DFT results

Task: estimate the r2SCAN+rVV10 shifted to the HSE06 gap result for C10H10ClNO4 [P21/m].
Answer: long-wavelength limit of the optical refractive index n_∞ 1.75, electronic contribution to the dielectric constant 3.08, refractive index n (λ = 589 nm) 1.80, Δn(λ → ∞) 0.398, optical birefringence at 589 nm 0.447 and Abbe's number 25

Q: What does r2SCAN+rVV10 shifted to the HSE06 gap give for cubic Ag3 Bi4 La3 [I-43d]?
A: The long-wavelength limit of the optical refractive index n_∞ is 4.78, the electronic contribution to the dielectric constant is 22.8, the refractive index n (λ = 589 nm) is 4.81, the photon energy at which the direct absorption coefficient reaches 1 μm⁻¹ is 1.01 eV, the calculated onset energy in excess of the band gap E_g is 0.26 eV and the photon energy at which the direct absorption coefficient reaches 10 μm⁻¹ is 1.31 eV.

Q: What does r2SCAN+rVV10 shifted to the HSE06 gap give for triclinic C20H18N4NiO6 [P-1]?
A: The long-wavelength limit of the optical refractive index n_∞ is 1.80, the electronic contribution to the dielectric constant is 3.25, the refractive index n (λ = 589 nm) is 1.85, the Δn(λ → ∞) is 0.390, the optical birefringence at 589 nm is 0.433 and the Abbe's number is 26.

Task: estimate the r2SCAN shifted to the HSE06 gap result for monoclinic F7 Sn1 Tl1 [P2_1/c].
Answer: long-wavelength limit of the optical refractive index n_∞ 1.57, electronic contribution to the dielectric constant 2.47, refractive index n (λ = 589 nm) 1.59, Δn(λ → ∞) 0.015, optical birefringence at 589 nm 0.016 and Abbe's number 37

Task: estimate the r2SCAN shifted to the HSE06 gap + spin-orbit coupling result for orthorhombic At2 Br1 Tl3 [Immm].
Answer: long-wavelength limit of the optical refractive index n_∞ 2.71, electronic contribution to the dielectric constant 7.36, refractive index n (λ = 589 nm) 3.34, Δn(λ → ∞) 0.030, optical birefringence at 589 nm 0.122 and photon energy at which the direct absorption coefficient reaches 1 μm⁻¹ 1.66 eV

Q: What does r2SCAN+rVV10 shifted to the HSE06 gap give for triclinic C12H14N6Ni [P-1]?
A: The long-wavelength limit of the optical refractive index n_∞ is 1.72, the electronic contribution to the dielectric constant is 2.97, the refractive index n (λ = 589 nm) is 1.76, the Δn(λ → ∞) is 0.286, the optical birefringence at 589 nm is 0.307 and the Abbe's number is 31.

Q: What does r2SCAN shifted to the HSE06 gap give for rhombohedral Hf1 Mg1 O6 Sc2 [R3]?
A: The long-wavelength limit of the optical refractive index n_∞ is 1.94, the electronic contribution to the dielectric constant is 3.78, the refractive index n (λ = 589 nm) is 1.98, the Δn(λ → ∞) is 0.055, the optical birefringence at 589 nm is 0.058 and the Abbe's number is 45.

Task: estimate the r2SCAN shifted to the HSE06 gap result for cubic Ba2 O6 Pd1 Po1 [Fm-3m].
Answer: long-wavelength limit of the optical refractive index n_∞ 4.10, electronic contribution to the dielectric constant 16.8, refractive index n (λ = 589 nm) 3.00, photon energy at which the direct absorption coefficient reaches 1 μm⁻¹ 0.77 eV, calculated onset energy in excess of the band gap E_g 0.04 eV and photon energy at which the direct absorption coefficient reaches 10 μm⁻¹ 0.93 eV

Task: estimate the r2SCAN shifted to the HSE06 gap result for monoclinic Cr1 O6 Y2 [C2/c].
Answer: long-wavelength limit of the optical refractive index n_∞ 2.22, electronic contribution to the dielectric constant 4.94, refractive index n (λ = 589 nm) 2.32, Δn(λ → ∞) 0.050, optical birefringence at 589 nm 0.079 and Abbe's number 15

Task: estimate the r2SCAN shifted to the HSE06 gap result for triclinic Cu1 Ge1 In2 O6 [P1].
Answer: long-wavelength limit of the optical refractive index n_∞ 2.02, electronic contribution to the dielectric constant 4.09, refractive index n (λ = 589 nm) 2.08, Δn(λ → ∞) 0.101, optical birefringence at 589 nm 0.115 and Abbe's number 19

Q: What does r2SCAN shifted to the HSE06 gap give for monoclinic Gd5 O12 Ru2 [C2/m]?
A: The long-wavelength limit of the optical refractive index n_∞ is 2.32, the electronic contribution to the dielectric constant is 5.40, the refractive index n (λ = 589 nm) is 2.72, the Δn(λ → ∞) is 0.310, the optical birefringence at 589 nm is 1.029 and the photon energy at which the direct absorption coefficient reaches 1 μm⁻¹ is 2.23 eV.

Task: estimate the r2SCAN shifted to the HSE06 gap result for orthorhombic Cu1 O4 Sn1 Zn1 [Imma].
Answer: long-wavelength limit of the optical refractive index n_∞ 2.00, electronic contribution to the dielectric constant 3.99, refractive index n (λ = 589 nm) 2.07, Δn(λ → ∞) 0.098, optical birefringence at 589 nm 0.117 and Abbe's number 17

Task: estimate the r2SCAN+rVV10 shifted to the HSE06 gap result for triclinic C14H28Cu2O20 [P-1].
Answer: long-wavelength limit of the optical refractive index n_∞ 1.69, electronic contribution to the dielectric constant 2.85, refractive index n (λ = 589 nm) 1.72, Δn(λ → ∞) 0.208, optical birefringence at 589 nm 0.236 and Abbe's number 27

Q: What does r2SCAN shifted to the HSE06 gap + spin-orbit coupling give for hexagonal Al2 Bi2 Cl8 Cu2 S3 [P6_3/m]?
A: The long-wavelength limit of the optical refractive index n_∞ is 2.27, the electronic contribution to the dielectric constant is 5.17, the refractive index n (λ = 589 nm) is 2.47, the Δn(λ → ∞) is 0.261, the optical birefringence at 589 nm is 0.377 and the photon energy at which the direct absorption coefficient reaches 1 μm⁻¹ is 1.66 eV.

Q: What does r2SCAN shifted to the HSE06 gap give for tetragonal H10 Mg3 Rb4 [I4/mmm]?
A: The long-wavelength limit of the optical refractive index n_∞ is 1.78, the electronic contribution to the dielectric constant is 3.15, the refractive index n (λ = 589 nm) is 1.82, the Δn(λ → ∞) is 0.003, the optical birefringence at 589 nm is 0.003 and the Abbe's number is 24.

Task: estimate the r2SCAN shifted to the HSE06 gap result for Cs2NaNbF6 [Fm-3m].
Answer: long-wavelength limit of the optical refractive index n_∞ 1.55, electronic contribution to the dielectric constant 2.39, refractive index n (λ = 589 nm) 1.56, photon energy at which the direct absorption coefficient reaches 1 μm⁻¹ 4.14 eV, calculated onset energy in excess of the band gap E_g 1.85 eV and photon energy at which the direct absorption coefficient reaches 10 μm⁻¹ 8.22 eV

Task: estimate the r2SCAN+rVV10 shifted to the HSE06 gap result for Na2AgPaSe4 [P2/m].
Answer: long-wavelength limit of the optical refractive index n_∞ 2.66, electronic contribution to the dielectric constant 7.10, refractive index n (λ = 589 nm) 2.98, Δn(λ → ∞) 0.433, optical birefringence at 589 nm 1.415 and photon energy at which the direct absorption coefficient reaches 1 μm⁻¹ 1.60 eV

Q: What does r2SCAN+U+rVV10 shifted to the HSE06 gap give for K2Ni(CO3)2·4H2O [P21/c]?
A: The long-wavelength limit of the optical refractive index n_∞ is 1.55, the electronic contribution to the dielectric constant is 2.41, the refractive index n (λ = 589 nm) is 1.57, the Δn(λ → ∞) is 0.062, the optical birefringence at 589 nm is 0.065 and the Abbe's number is 69.

Q: What does r2SCAN+rVV10 shifted to the HSE06 gap give for monoclinic Au2 Cl3 Cs6 H1 [C2/m]?
A: The long-wavelength limit of the optical refractive index n_∞ is 1.77, the electronic contribution to the dielectric constant is 3.12, the refractive index n (λ = 589 nm) is 1.83, the Δn(λ → ∞) is 0.008, the optical birefringence at 589 nm is 0.014 and the Abbe's number is 17.

Q: What does r2SCAN shifted to the HSE06 gap + spin-orbit coupling give for rhombohedral Br6 La1 Li2 Tl1 [R3]?
A: The long-wavelength limit of the optical refractive index n_∞ is 1.90, the electronic contribution to the dielectric constant is 3.62, the refractive index n (λ = 589 nm) is 1.95, the Δn(λ → ∞) is 0.036, the optical birefringence at 589 nm is 0.040 and the Abbe's number is 28.

Q: What does r2SCAN+rVV10 shifted to the HSE06 gap give for TlCaSeI [R3m]?
A: The long-wavelength limit of the optical refractive index n_∞ is 2.35, the electronic contribution to the dielectric constant is 5.53, the refractive index n (λ = 589 nm) is 2.51, the Δn(λ → ∞) is 0.072, the optical birefringence at 589 nm is 0.089 and the Abbe's number is 11.

Q: What does r2SCAN+U shifted to the HSE06 gap give for NiGaRhO4 [P4122]?
A: The long-wavelength limit of the optical refractive index n_∞ is 2.22, the electronic contribution to the dielectric constant is 4.91, the refractive index n (λ = 589 nm) is 2.29, the Δn(λ → ∞) is 0.013, the optical birefringence at 589 nm is 0.020 and the Abbe's number is 20.

Task: estimate the r2SCAN shifted to the HSE06 gap result for monoclinic N3 W1 Yb1 [C2/c].
Answer: long-wavelength limit of the optical refractive index n_∞ 2.48, electronic contribution to the dielectric constant 6.15, refractive index n (λ = 589 nm) 2.64, Δn(λ → ∞) 0.087, optical birefringence at 589 nm 0.106 and Abbe's number 8.9

Q: What does r2SCAN+rVV10 shifted to the HSE06 gap give for orthorhombic Bi2 Br1 Cl1 S2 [Pmm2]?
A: The long-wavelength limit of the optical refractive index n_∞ is 2.92, the electronic contribution to the dielectric constant is 8.51, the refractive index n (λ = 589 nm) is 3.56, the Δn(λ → ∞) is 0.713, the optical birefringence at 589 nm is 1.688 and the photon energy at which the direct absorption coefficient reaches 1 μm⁻¹ is 2.32 eV.

Task: estimate the r2SCAN shifted to the HSE06 gap result for monoclinic Ba1 Ga2 Ge2 O8 [C2/c].
Answer: long-wavelength limit of the optical refractive index n_∞ 1.66, electronic contribution to the dielectric constant 2.77, refractive index n (λ = 589 nm) 1.68, Δn(λ → ∞) 0.030, optical birefringence at 589 nm 0.031 and Abbe's number 49

Q: What does r2SCAN+rVV10 shifted to the HSE06 gap give for orthorhombic I2 O1 Sr2 [Ibam]?
A: The long-wavelength limit of the optical refractive index n_∞ is 1.95, the electronic contribution to the dielectric constant is 3.78, the refractive index n (λ = 589 nm) is 2.00, the Δn(λ → ∞) is 0.022, the optical birefringence at 589 nm is 0.022 and the Abbe's number is 27.

Task: estimate the r2SCAN+U shifted to the HSE06 gap result for monoclinic Ba3 Fe1 Ge5 O14 [C2].
Answer: long-wavelength limit of the optical refractive index n_∞ 1.83, electronic contribution to the dielectric constant 3.35, refractive index n (λ = 589 nm) 1.86, Δn(λ → ∞) 0.041, optical birefringence at 589 nm 0.042 and photon energy at which the direct absorption coefficient reaches 1 μm⁻¹ 4.07 eV

Task: estimate the r2SCAN shifted to the HSE06 gap result for trigonal F6 Li1 Na1 Si1 [P312].
Answer: long-wavelength limit of the optical refractive index n_∞ 1.34, electronic contribution to the dielectric constant 1.80, refractive index n (λ = 589 nm) 1.35, Δn(λ → ∞) 0.005, optical birefringence at 589 nm 0.005 and Abbe's number 150

Task: estimate the r2SCAN+rVV10 shifted to the HSE06 gap result for monoclinic ordered TeBr0.5Cl0.5 [C2/m].
Answer: long-wavelength limit of the optical refractive index n_∞ 3.20, electronic contribution to the dielectric constant 10.3, refractive index n (λ = 589 nm) 4.22, Δn(λ → ∞) 0.646, optical birefringence at 589 nm 1.485 and photon energy at which the direct absorption coefficient reaches 1 μm⁻¹ 1.94 eV

Q: What does r2SCAN shifted to the HSE06 gap give for rhombohedral La1 Na4 Sc3 Se8 [R-3m]?
A: The long-wavelength limit of the optical refractive index n_∞ is 2.45, the electronic contribution to the dielectric constant is 6.01, the refractive index n (λ = 589 nm) is 2.67, the Δn(λ → ∞) is 0.183, the optical birefringence at 589 nm is 0.276 and the photon energy at which the direct absorption coefficient reaches 1 μm⁻¹ is 3.03 eV.

Task: estimate the r2SCAN+rVV10 shifted to the HSE06 gap result for monoclinic Bi1 Cl6 Cs1 K2 [C2/c].
Answer: long-wavelength limit of the optical refractive index n_∞ 1.80, electronic contribution to the dielectric constant 3.24, refractive index n (λ = 589 nm) 1.85, Δn(λ → ∞) 0.020, optical birefringence at 589 nm 0.021 and Abbe's number 25

Q: What does r2SCAN shifted to the HSE06 gap give for monoclinic Ag3 La1 P2 S8 [C2/c]?
A: The long-wavelength limit of the optical refractive index n_∞ is 2.37, the electronic contribution to the dielectric constant is 5.59, the refractive index n (λ = 589 nm) is 2.49, the Δn(λ → ∞) is 0.053, the optical birefringence at 589 nm is 0.069 and the Abbe's number is 15.